{"compound": "Tl₂TcI₄Cl₂", "space_group": "C2/m", "method": "r2SCAN+rVV10", "mean atomic volume [Å³ per atom]": 33}
{"compound": "Ti₂PtN", "space_group": "R3̄m", "method": "DFT (r2SCAN)", "spectral width of the indefinite-permittivity range [eV]": 0.00, "average imaginary part of the interband relative permittivity (800–2500 nm)": 46}
{"compound": "LiTl₂SrBr₅", "space_group": "Cmc2₁", "method": "r2SCAN shifted to the HSE06 gap+SOC", "long-wavelength index of refraction": 2.01, "ε_∞": 4.04, "refractive index at a wavelength of 589 nm": 2.09, "birefringence in the long-wavelength limit": 0.064, "birefringence (λ = 589 nm)": 0.077, "Abbe coefficient": 16}
{"compound": "Sr2AuO3", "space_group": "Immm", "method": "DFT (r2SCAN)", "mean atomic volume [Å³ per atom]": 16}
{"compound": "MgCo2B6", "space_group": "Immm", "method": "DFT (r2SCAN)", "avg. Bader charge (Mg) [e]": 1.72, "avg. Bader charge (Co) [e]": 0.27, "avg. Bader charge (B) [e]": -0.37}
{"compound": "C₁₅H₁₆N₂O₅S", "space_group": "P1̄", "method": "r2SCAN+rVV10", "calculated smallest direct band-gap energy E_g,dir [eV]": 3.47}
{"compound": "RhPd₈Pt₂", "space_group": "C2/m", "method": "DFT (r2SCAN)", "abs(m_spin) on Rh (SOC) [μB]": 1.36, "abs(m_spin) on Pd (SOC) [μB]": 0.38, "abs(m_spin) on Pt (SOC) [μB]": 0.39, "net μ_spin (SOC) [μB per formula unit]": 5.00}
{"compound": "Li₄Mg₂HgTl", "space_group": "P4̄m2", "method": "DFT (r2SCAN)", "real permittivity ε′ at 633 nm": -4.3, "ε_2 at 633 nm": 2.5}
{"compound": "Nd₂CoGe₂", "space_group": "C2/m", "method": "DFT (r2SCAN)", "per-atom electron population of the occupied Ge(4p) states": 3.0, "germanium 4p band centre (filled states only, Fermi level at zero) [eV]": -2.47}
{"compound": "La₇ReCl₁₂", "space_group": "R3̄", "method": "r2SCAN+rVV10 shifted to the HSE06 gap", "calculated excess of the optical onset over the energy gap [eV]": 0.01, "optical absorption edge at 10 μm⁻¹ (direct transitions only) [eV]": 0.50, "direct-transition absorption coefficient α(589 nm) [per μm]": 11, "η_max of an ideal 0.5 μm thick solar cell (direct transitions only) [%]": 10.6}
{"compound": "Ba₂CuTaO₆", "space_group": "Fm3̄m", "method": "DFT (r2SCAN)", "mean Bader atomic volume of barium [Å^3]": 20.6, "mean Bader atomic volume of copper [Å^3]": 8.0, "mean Bader atomic volume of tantalum [Å^3]": 8.9, "mean Bader atomic volume of oxygen [Å^3]": 12.2}
{"compound": "Ba₂HfF₈", "space_group": "Pnma", "method": "r2SCAN+SOC", "energy separation of the spin-split valence bands [meV]": 0.00, "VB spin-splitting coefficient α [eV Å]": 0.00, "CB spin splitting [meV]": 0.00, "conduction-band spin-splitting constant α [eV Å]": 0.00}
{"compound": "C₁₂H₁₈N₂O₃S", "space_group": "P1̄", "method": "r2SCAN+rVV10", "hole effective mass at 15° from the a axis [m_e]": 4.3, "hole effective mass at 21° from [11̄1] [m_e]": 6.0, "hole effective mass at 9° from [11̄1̄] [m_e]": 16}
{"compound": "Ac₂CoScO₆", "space_group": "C2/m", "method": "r2SCAN+U", "V_zz(Co) [×10²¹ V/m²]": -0.172, "EFG asymmetry parameter η at the Co site": 0.65, "magnitude of C_Q(Co) [MHz]": 1.74, "highest-frequency Co NQR line [MHz]": 0.357, "V_zz(Sc) [×10²¹ V/m²]": 0.27, "EFG asymmetry parameter η at the Sc site": 0.50}
{"compound": "C11H12Cl4CuN2", "space_group": "C2/c", "method": "r2SCAN+rVV10", "J_s [T]": 0.034}
{"compound": "SrEuI₂F₂", "space_group": "P4mm", "system": "151Eu Mössbauer resonance", "method": "r2SCAN+rVV10", "Eu isomer shift relative to EuF₃ [mm/s]": -14.3, "Eu quadrupole coupling constant [mm/s]": 10.34, "V_zz(Eu) [×10²¹ V/m²]": 8.23, "EFG asymmetry parameter η at the Eu site": 0.00}